According to PET-MAD-S 1.6 (machine-learned potential), Rb2Li2SeTe (space group P4mm) has a lowest optical phonon at the zone centre (negative if imaginary) of 61.54 cm⁻¹.
According to OFR2, Pt3Al (space group Pm-3m) (ε_biax = -2.4% in the (001) plane) (remark: doubtful) has an energy relative to the unstrained cell of 20.75 meV/atom.
According to HSE06 hybrid DFT, TiTa2C2 (space group Immm) has a density of states within about 0.2 eV of the Fermi level of 0.313 states/eV per atom, a shear modulus (Hill average) of 127.8 GPa, a Young's modulus (Hill average) of 324.4 GPa, a Poisson's ratio (Hill average) of 0.269, a longitudinal speed of sound in a polycrystal of 5.950 km/s and a transverse speed of sound in a polycrystal of 3.346 km/s.
According to HSE06 hybrid DFT, AlIn3O4 (space group Amm2) has a calculated band gap of 2.27 eV.